First-principles data

1. alpha-gallium nitride, complex of fluorine at the nitrogen position and manganese at the gallium position, charge +2, spin 2, about Cs symmetry, nucleus: Ga with 4 N at 1.93 to 1.97 Å, 3.02 Å from the atom with the most spin, mean of 2 alike: HSE ⁶⁹Ga quadrupolar coupling constant CQ 9.62 MHz, EFG asymmetry parameter η 0.75, N↑ − N↓ in the atom's Voronoi cell 0.010 electrons, s contribution to the site's PAW-sphere spin magnetisation 0.003 electrons, site-projected net spin of p character (PAW sphere) 0.005 electrons, integrated d spin density inside the atomic PAW sphere 0.002 electrons